Computed values

Compound	Symmetry	Theory	Result
K3Fe2(PO4)3	C2/c	r2SCAN+U	electrons per atom (filled shells, K 3p) 6.0; band centre from the valence band top (filled shells, K 3p) -11.39 eV; electrons per atom (filled shells, Fe 3d) 5.6; band centre from the valence band top (filled shells, Fe 3d) -5.70 eV; electrons per atom (filled shells, P 3p) 1.0; band centre from the valence band top (filled shells, P 3p) -4.93 eV
LiBa5Nb4O15	R-3m, No. 166	r2SCAN	electrons per atom (filled shells, Ba 5p) 5.9; band centre from the Fermi level (filled shells, Ba 5p) -13.44 eV; electrons per atom (filled shells, Nb 4d) 2.6; band centre from the Fermi level (filled shells, Nb 4d) -6.13 eV; electrons per atom (filled shells, O 2p) 5.0; band centre from the Fermi level (filled shells, O 2p) -4.94 eV
Sr4Rh2ZrO9	P321	r2SCAN	electrons per atom (filled shells, Rh 4d) 7.3; band centre from the valence band top (filled shells, Rh 4d) -2.60 eV; electrons per atom (filled shells, Zr 4d) 1.9; band centre from the valence band top (filled shells, Zr 4d) -4.16 eV; electrons per atom (filled shells, O 2p) 5.1; band centre from the valence band top (filled shells, O 2p) -3.48 eV
La2Rh3AuSb4	P-4m2, No. 115	r2SCAN	electrons per atom (filled shells, Au 5d) 9.6; band centre from the Fermi level (filled shells, Au 5d) -5.32 eV; electrons per atom (filled shells, Sb 5s) 1.5; band centre from the Fermi level (filled shells, Sb 5s) -10.18 eV; electrons per atom (filled shells, Sb 5p) 3.3; band centre from the Fermi level (filled shells, Sb 5p) -3.81 eV
LiVN2	Pna21, No. 33	r2SCAN	electrons per atom (filled shells, V 3d) 3.1; band centre from the valence band top (filled shells, V 3d) -3.06 eV; electrons per atom (filled shells, N 2p) 4.2; band centre from the valence band top (filled shells, N 2p) -2.36 eV
YInS3	R-3, No. 148	r2SCAN	electrons per atom (filled shells, Y 4d) 1.7; electrons per atom (filled shells, In 5s) 0.9; band centre from the valence band top (filled shells, In 5s) -5.73 eV; electrons per atom (filled shells, In 5p) 1.5; electrons per atom (filled shells, S 3p) 4.7; band centre from the valence band top (filled shells, S 3p) -1.62 eV
AcNiF6	C2/m	r2SCAN+U	electrons per atom (filled shells, F 2p) 5.5; band centre from the valence band top (filled shells, F 2p) -2.87 eV
La2NiPd3Sb4	P-4m2, No. 115	r2SCAN	electrons per atom (filled shells, Pd 4d) 9.3; band centre from the Fermi level (filled shells, Pd 4d) -3.67 eV; electrons per atom (filled shells, Sb 5s) 1.6; band centre from the Fermi level (filled shells, Sb 5s) -9.91 eV; electrons per atom (filled shells, Sb 5p) 3.5; band centre from the Fermi level (filled shells, Sb 5p) -3.62 eV
LaSc2Co9	R-3m	r2SCAN	electrons per atom (filled shells, La 5d) 2.7; band centre from the Fermi level (filled shells, La 5d) -2.95 eV; electrons per atom (filled shells, La 4f) 0.3; band centre from the Fermi level (filled shells, La 4f) -1.97 eV; electrons per atom (filled shells, Sc 3d) 1.9; band centre from the Fermi level (filled shells, Sc 3d) -2.23 eV
Sr2Pt6SiAs	R-3m	r2SCAN	electrons per atom (filled shells, As 4p) 3.8; band centre from the Fermi level (filled shells, As 4p) -5.10 eV
Y2SnSi2	P4/mbm	r2SCAN	electrons per atom (filled shells, Y 4d) 2.2; band centre from the Fermi level (filled shells, Y 4d) -2.78 eV; electrons per atom (filled shells, Sn 5s) 1.5; band centre from the Fermi level (filled shells, Sn 5s) -7.25 eV; electrons per atom (filled shells, Sn 5p) 2.6; band centre from the Fermi level (filled shells, Sn 5p) -3.52 eV
Pr3Ni2Ga2	Pbcm, No. 57	r2SCAN	electrons per atom (filled shells, Pr 5d) 2.3; band centre from the Fermi level (filled shells, Pr 5d) -1.88 eV; electrons per atom (filled shells, Ni 3d) 8.9; band centre from the Fermi level (filled shells, Ni 3d) -1.83 eV; electrons per atom (filled shells, Ga 4s) 1.2; band centre from the Fermi level (filled shells, Ga 4s) -6.47 eV